Simulation summary

Formula; Symmetry; System; Theory; Remark; Result
β-gallium oxide; #12; Zn(Ga)–N(O) pair, charge +3, spin 1/2, on the Ga site with 4 O at a mean 1.84 Å and the O site with 3 Ga at a mean 1.91 Å, about Cs symmetry, nucleus: N with 2 O at 1.36 Å, part of the defect and with the most spin; DFT-HSE06; -; net p spin on the atom (in its PAW sphere) 0.483 electrons
a vacancy of O at the 180° domain wall on (010) in polar orthorhombic (Pca21) ZrO2; -; with the tetragonal pattern kept and the polar layers in register, charge 0, defect at (0.25, 0.25, 0.25) of the non-polar parent's cell, 4-fold O site, one defect per 54 Å² of wall; PBEsol on r²SCAN+rVV10 geometries; not checked against measurements; "binding energy to the wall (positive if they attract) -0.019 eV; size of its energy difference between the two domains 0.001 eV"
amorphous In-Ga-Zn oxide (In:Ga:Zn = 3:1:1); -; O atom (neighbours Zn at 1.96 Å (which has 3 O), Ga at 1.97 Å (5 O), In at 2.26 Å (6 O), In at 2.28 Å (5 O)), defect-free, quenched sample 8, 1 eV broadening, energy scale calibrated to ZnO's measured peak; r²SCAN with a full core hole; "not checked against measurements; a learned potential made the glass"; "peak cross-section of the O K-edge absorption (1st of 2 peaks) 1.17 Mb; peak cross-section of the O K-edge absorption (2nd of 2 peaks) 0.75 Mb"
rhombohedral lithium niobate; #161; Hf(Nb) defect, dopant-favourable growth limit, (Δμ_Hf, Δμ_Nb) = (-9.21, -7.72) eV with respect to the elements; r²SCAN with HSE06 band edges; not checked against measurements; formation energy with Fermi level at valence band top (charge +1) 0.88 eV
zirconium silicate; #141; V(O)–V(O) pair, in the q = -2 charge state; DFT-r2SCAN; the vacancy's electrons may be shared out unevenly; "Bader charge of Zr (one atom 1.3 Å from the defect's centre) 2.03 e; Bader charge of Si (mean over 2 atoms 2.0 Å from the defect's centre) 1.75 e; Bader charge of O (mean over 2 atoms 2.3 Å from the defect's centre) -1.49 e; Bader charge of O (one atom 2.8 Å from the defect's centre) -1.46 e; Bader charge of Zr (one atom 2.9 Å from the defect's centre) 2.57 e; Bader charge of O (one atom 3.0 Å from the defect's centre) -1.46 e"
monoclinic HfO2; P21/c; Sc on Hf's site next to a vacancy of O, on the O site with 3 Hf neighbours at a mean 2.08 Å, net spin 0 μB at charge +1 and 1 μB at charge 0, in a metastable form at charge 0; DD-r²SCAN + one-dimensional multiphonon theory with HSE06 coupling; such values missed their lab check badly, and real capture can be far faster; direct multiphonon capture cross-section at 300 K (electron capture at charge +1) 1.4e-15 cm²
amorphous In-Ga-Zn-O (In:Ga:Zn = 1:1:2); -; "Zn atom (bonded to 4 O; to 3 O without the defect; 3.40 Å from the defect) at an O vacancy with one H 2.4 Å away (charge -1; as H on metal; the missing O was bonded to 1 In, 1 Ga and 2 Zn; the metals nearest to the vacant site are Zn at 1.5 Å, Zn at 1.6 Å, In at 2.0 Å, Ga at 3.0 Å and Ga at 3.6 Å)"; DFT-r2SCAN; "not checked against measurements; a learned potential made the glass; it may ionize in a larger cell; metals trap two of the electrons, and in HSE06 such forms are almost never as stable as charge +1; includes a lasting rearrangement of the glass; without the cell's charged background, about 0.2 eV higher per unit of positive charge; with the core hole its sign may differ"; "initial-state Zn 1s binding-energy shift (relative to its element's mean in the defect-free film) 0.15 eV; initial-state Zn 1s binding-energy shift (relative to the same atom without the defect) -0.20 eV"
Si2H6* → SiH3SiH2* + H* on Co/Si-terminated CoSi(100) with 2.6 acac per nm²; -; 1.56 nm² cell, acac: acetylacetonate; RPBE//rev-vdW-DF2; the clean surface's cell may differ in width; energy of the transition state less that on the clean surface, both relative to the gas 1.42 eV
α-cristobalite SiO2(101) surface with 4.9 single silanol groups per nm²; -; band of the O-H stretch of OH bonded to B (one mode per cell) at the reacting site before the step B-O-H* + Hf(NMe2)4 → B-O-Hf(NMe2)3* + HNMe2 (earlier: BCl3 binds at O-H and loses Cl as HCl, then H2O replaces the grafted group's Cl with OH, releasing HCl (twice)), A_cell = 1.6 nm²; rev-vdW-DF2; not checked against measurements; infrared intensity (per cell, field normal to the surface) 42 km/mol
clean GaN(10-10); -; "O atom (in C5HF6O2; bonded to C, and to Ga of the surface; O-C 1.38 Å, O-surface Ga 1.89 Å) of reacted hexafluoroacetylacetone (enol) (split into C5HF6O2 (on Ga and N) and H (on N)), areal coverage of 1.01 per square nanometer"; PBEsol ΔSCF on r²SCAN+rVV10 geometries; "its lab check passed, but had no case like this; other products may be lower"; core-level O 1s binding energy (from the vacuum level of the adsorbate-free surface, calibrated to one measured line) 535.91 eV
amorphous gallium zinc oxide with an atomic Ga:Zn ratio of 5:1; -; "O atom (bonded to 2 Ga and 1 Zn; 2.80 Å from the defect) (the higher in shift of 2 such) at interstitial H (charge -1; as H on metal; nearest metals Zn at 1.6 Å, Ga at 1.8 Å, Ga at 2.7 Å, Ga at 2.8 Å and Ga at 2.8 Å)"; DFT-r2SCAN; "not checked against measurements; a learned potential made the glass; usually not the lowest form at this charge; without the cell's charged background, about 0.2 eV higher per unit of positive charge; with the core hole its sign may differ"; "initial-state O 1s binding-energy shift (relative to its element's mean in the defect-free film) 0.23 eV; initial-state O 1s binding-energy shift (relative to the same atom without the defect) 0.08 eV"
W on Ga's site near the interface of amorphous Al2O3 on amorphous InGa3Zn2O8; -; 0.6 Å into the amorphous InGa3Zn2O8 from interface 1, at a site bonded to 4 O, Fermi level at the VBM of amorphous InGa3Zn2O8, against bcc W and α-Ga; DFT-r2SCAN; "one site in one model; includes a wider rearrangement of the stack; not checked against measurements"; formation energy (charge +1) -1.14 eV
carbon; #227; C(i)–As(C) pair, most favourable atomic arrangement for each defect charge; DFT-r2SCAN; -; "lowest principal value of the elastic dipole (positive if it expands the crystal) (charge -1, Fermi level at the valence band top) 34.7 eV; middle principal value of the elastic dipole (positive if it expands the crystal) (charge -1, Fermi level at the valence band top) 45.1 eV; highest principal value of the elastic dipole (positive if it expands the crystal) (charge -1, Fermi level at the valence band top) 102.1 eV"
alpha-Al2O3; R-3c; C on Al's site next to F on O's site, charge +1, spin 1/2, about C1 symmetry, nucleus: Al with 5 O at 1.83 to 2.13 Å and 1 F at 1.85 Å, 3.17 Å from the atom with the most spin; DD-PBE0 on HSE06 geometries; the isotropic part lacks core polarization; "isotropic ²⁷Al hyperfine coupling a 16.6 MHz; axial ²⁷Al hyperfine coupling b (A∥ = a + 2b) 1.50 MHz"
vanadium nitride; #225; stretched along [110], otherwise unconstrained; DFT-r2SCAN; in r2SCAN the structure is unstable, or nearly so, even before it's strained; "distance between the V-N neighbours that the load stretches most (at 42.5% tensile strain) 2.471 Å; distance between the V-N neighbours that the load stretches most (at 45% tensile strain) 2.502 Å; distance between the V-N neighbours that the load stretches most (at 47.5% tensile strain) 2.534 Å"
amorphous InGaZnO4 with 6.9 OH per nm²; -; "band of the bend of OH bonded to Ga and In (the 2nd highest in wavenumber of 3 such; one mode per cell) at the reacting site before the step O-H* + O-SiH2(NEt2)* → (O)2SiH2* + HNEt2 (earlier: SiH2(NEt2)2 binds at O-H and loses NEt2 as HNEt2), 1.2 nm² cell"; DFT-PBEsol; "such values missed their lab check in r2SCAN+rVV10; one small patch, and a learned potential made the glass"; harmonic wavenumber 1045 cm-1
amorphous In-Ga-Zn oxide (In:Ga:Zn = 2:1:2); -; "In atom (bonded to 4 O; 3.74 Å from the defect) at an O vacancy with one H 2.2 Å away (charge -1; as H on metal; the missing O was bonded to 1 In and 3 Zn; the metals nearest to the vacant site are Zn at 1.5 Å, In at 1.9 Å, Zn at 2.4 Å, Zn at 2.5 Å and Zn at 3.7 Å)"; HSE06 on r²SCAN geometries; "such values missed their lab check, which had only other elements; a learned potential made the glass; metals trap two of the electrons, and in HSE06 such forms are almost never as stable as charge +1"; quadrupole coupling C_Q of ¹¹⁵In 282 MHz
surface obtained by adding 4.8 F atoms per nm² to bare Al(111); -; recoil ejection of AlF from the surface, single trajectory, recoil energy 9.877 eV, whole AlF group kicked along the outward surface normal, 3 Al–F bonds to the surface, group's Al atom 1.63 Å below the topmost atom, 0.83 nm² cell, 0 K; r²SCAN molecular dynamics; -; "magnetic moment within the AlF's atomic spheres (at 8.36 fs) 0.00 μB; magnetic moment within the AlF's atomic spheres (at 19.22 fs) 0.00 μB; magnetic moment within the AlF's atomic spheres (at 31.78 fs) 0.33 μB; magnetic moment within the AlF's atomic spheres (at 54.12 fs) 0.00 μB; magnetic moment within the AlF's atomic spheres (at 79.72 fs) 0.00 μB"
saddle point for the gas-phase SiH2Cl2 + CH3SH → SiHCl2SCH3 + H2 protonolysis reaction; -; singlet-state reaction; ωB97X-D3(BJ); -; "magnitude of the imaginary frequency 1333 cm-1; Si-H distance (additional bond between the two reactants) 1.98 Å; Si-H Mayer bond order (additional bond between the two reactants) 0.13; total Hirshfeld charge on the first reactant's atoms -0.23 e"
gaseous Pt(CO)2(thf); -; name: dicarbonyl(tetrahydrofuran)platinum; ωB97X-D3(BJ); -; "shortest Pt-C distance (center to ligand) 1.884 Å; longest Pt-C distance (center to ligand) 1.899 Å; Pt-O distance (center to ligand) 2.488 Å; C-Pt-C angle 137 degrees; C-Pt-O angle 111 degrees"
(SH + H)/Ge(100)-(2×1) with one pair on every dimer and all pairs oriented alike along the row; -; band of the S-H stretch of SH bonded to Ge (one mode per cell) at the reacting site before the step S-H* + HfCl4 → S-HfCl3* + HCl, A_cell = 1.3 nm²; DFT-PBEsol; "not checked against measurements; rough, from few k-points"; infrared intensity (per cell, summed over both in-plane directions) 39 km/mol
Br transfer from adsorbed CH3Br to the Si/Ti-terminated C54-TiSi2(131) surface (unit cell with a < b < c) to give CH3* and Br*; -; -; harmonic transition-state theory on RPBE//rev-vdW-DF2; -; "log10 of the forward rate constant in s⁻¹ (200 °C) 6.3; log10 of the forward rate constant in s⁻¹ (300 °C) 7.5; log10 of the forward rate constant in s⁻¹ (400 °C) 8.3; log10 of the backward rate constant in s⁻¹ (300 °C, per site at unit coverages) -6.1; log10 of the reaction probability per collision from the gas (300 °C) -4.7"
bare GaAs(110); -; "etch step (*As)(*Br)GaBr2 → the surface without it + GaBr3(g) (GaBr3 leaving; once the site has reacted with 3 Br2), 1.35 nm² cell"; rev-vdW-DF2//r²SCAN+rVV10; "not checked against measurements; no saddle was found"; activation barrier 1.01 eV
the reaction CH3CH(CH3)OH* → CH3CH(CH3)O* + H* on Rh(111) precovered with 2.5 Me-amd per nm²; -; 1.57 nm² cell, Me-amd: N,N'-dimethylacetamidinate; r²SCAN+rVV10//rev-vdW-DF2; "the same calculation in rev-vdW-DF2 missed its lab check on clean surfaces' barriers; the slab's lower magnetic state isn't used; it binds differently on the clean surface; the clean surface's cell may differ in width"; energy of the transition state less that on the clean surface, both relative to the gas -0.12 eV
elementary step MoOCl4* → MoCl4* + O* on the Si termination of Mo3Si(110) at 14.8 nm⁻² H precoverage; -; lateral cell area: 1.35 nm²; optB88-vdW//rev-vdW-DF2; "the same calculation in rev-vdW-DF2 missed its lab check on clean surfaces' barriers; the saddle has no imaginary mode on a rigid slab; the layer rearranges into a higher form than its reference, and a lower one may exist; the saddle is mainly another motion than the bond's breaking"; energy of the transition state less that on the clean surface, both relative to the gas 0.83 eV
dmap release from adsorbed Al(dmap)I2, Al(dmap)I2* → AlI2* + dmap*, on Al-terminated NiAl(100); -; dmap: 1-dimethylamino-2-propoxide; harmonic transition-state theory on rev-vdW-DF2; "this method missed its lab check on barriers; an adsorbate has partly split; close to its periodic image, so may depend on the cell's size"; log10 of the backward rate constant in s⁻¹ (300 °C, per site at unit coverages) 6.6
conversion of adsorbed Mo(acac)3 into adsorbed Mo(CH3C(O)CC(CH3)O)(acac)2 plus adsorbed H on Mo(110) covered beforehand with 6.8 NH per nm²; -; 1.75 nm² cell, acac: acetylacetonate; harmonic transition-state theory on optB88-vdW//rev-vdW-DF2; "the same calculation in rev-vdW-DF2 missed its lab check on clean surfaces' barriers; may be too fast, as any rise to the separated fragments isn't counted"; "log10 of the forward rate constant in s⁻¹ (200 °C) 9.1; log10 of the forward rate constant in s⁻¹ (300 °C) 9.9; log10 of the forward rate constant in s⁻¹ (400 °C) 10.5; log10 of the reaction probability per collision from the gas (300 °C, if the layer doesn't block it) 0.0"
the reaction Zr(N(CH3)2)(Cp)* → Zr(Cp)* + N(CH3)2* on Al-terminated D023-ZrAl3(110); -; -; harmonic transition-state theory on r²SCAN+rVV10//rev-vdW-DF2; "the same calculation in rev-vdW-DF2 missed its lab check on barriers; the barrier may be too low, as DFT didn't follow the whole path"; "log10 of the forward rate constant in s⁻¹ (200 °C) 1.1; log10 of the forward rate constant in s⁻¹ (300 °C) 3.2; log10 of the forward rate constant in s⁻¹ (400 °C) 4.7; log10 of the backward rate constant in s⁻¹ (300 °C, per site at unit coverages) 0.0"
amorphous Ta2O5 with a surface OH density of 4.7 nm⁻²; -; "N atom (in C4H13N2OTi; bonded to 2 C and Ti, and to Ta of the surface) of the adsorbed product of the step O-Ti(NMe2)3* + H2O → O-Ti(NMe2)2(OH)* + HNMe2 (earlier: Ti(NMe2)4 binds at O-H and loses NMe2 as HNMe2), areal coverage of 0.79 per square nanometer"; PBEsol ΔSCF on r²SCAN+rVV10 geometries; "its lab check passed, but had no case like this; one small patch, and a learned potential made the glass; the surface is metastable, as it has a lower form; the product may have lower forms"; core-level N 1s binding energy (from the vacuum level of the adsorbate-free surface, calibrated to one measured line) 402.72 eV
cleavage of the Si–H bond in the silicon cluster model SiH(SiH3)2–H by HF in aqueous solution; -; 6 additional explicit water molecules, 1 M etchant, associative mechanism; r²SCAN-D4/SMD//B3LYP-D4; this method missed its lab check; "Gibbs energy of the reactant complex relative to the separated reactants (25 °C) 29.5 kJ/mol; Gibbs energy of the first transition state relative to the separated reactants (Si-F forms and 2 H transfers, 25 °C) 77.0 kJ/mol; Gibbs energy of the intermediate relative to the separated reactants (adduct, 25 °C) 69.4 kJ/mol; Gibbs energy of the second transition state relative to the separated reactants (Si-H breaks and H transfer, 25 °C) 72.2 kJ/mol; Gibbs energy of the product complex relative to the separated reactants (25 °C) -18.9 kJ/mol"
reaction Ti(N(CH3)2)CpN* → Ti(N(CH3)2)(Cp)* + N* on N/Ti-terminated TiN(100); -; -; r²SCAN+rVV10//rev-vdW-DF2; the same calculation in rev-vdW-DF2 missed its lab check; activation barrier from the adsorbed reactant 2.94 eV
interstitial O near the Al2O3/GaN(0001) interface; -; 2.2 Å into the GaN from interface 1, the Ga face, (0001), of GaN against Al2O3, bonded to 4 Ga at charge +2, bonded to 3 Ga at charge -2; DFT-HSE06; "one site in one model; includes a wider rearrangement of the stack; the defect moves or rebonds away from this site; its depth differs with its charge; this method missed its lab check"; "effective correlation energy U (charge +1) 0.91 eV; effective correlation energy U (charge 0) 1.51 eV"